Calculated properties

Calculations on CdZn4SSe4 (R3m, No. 160) with PET-OMat-S (machine-learned potential) yield a bulk modulus of 54 GPa.
Calculations on NaAsS2 (C2/c) with DFT (PBEsol) yield a hole mass (harmonic mean over directions) of 1.212 m_e, a shear modulus (Hill average) of 15.35 GPa, a Young's modulus (Hill average) of 38.59 GPa, a Poisson's ratio (Hill average) of 0.257 and a longitudinal speed of sound in a polycrystal of 3.894 km/s.
With PET-OMAD-S+D3(BJ) (machine-learned potential), we obtain for Zn2Be3Te5 (I-4m2) an energy of formation of -0.3 eV per atom.
Calculations on Ga2SiS (I-42d) (+2% uniaxial strain along [100], other dimensions held) with HSE06 hybrid DFT yield a calculated band gap of 2.0 eV.
With DFT (PBEsol), we obtain for LuScSe2O6F2 (Pm) a static permittivity of 10.
Calculations on Ta5Co (Cmmm, No. 65) with MACE-MPA-0 (machine-learned potential) yield a volume of 17 Å³ per atom.
Calculations on TlSiO3 (P-31m) with r2SCAN+D3(BJ) yield a calculated band gap of 0.3 eV.
With r2SCAN meta-GGA, we obtain for SrAg6F8 (R-3, No. 148) (uniaxial strain ε = -1.5% along [1-100]) (remark: without LO-TO splitting) a top optical phonon of 366 cm⁻¹.
Calculations on MnCr7 (I4/mmm) with r2SCAN meta-GGA (remark: doubtful) yield a lowest optical phonon at the zone centre (negative if imaginary) of 183.1 cm⁻¹.
Calculations on LaLuCu2O2Te2 (P4mm, No. 99) with HSE06 hybrid DFT (remark: without LO-TO splitting) yield a top optical phonon of 455 cm⁻¹.
Calculations on Pd5Ni (P4/mmm) with r2SCAN meta-GGA yield a volume of 14 Å³ per atom.
With AM05, we obtain for Ca4HgO5 (I4/m) a volume of 14 Å³ per atom.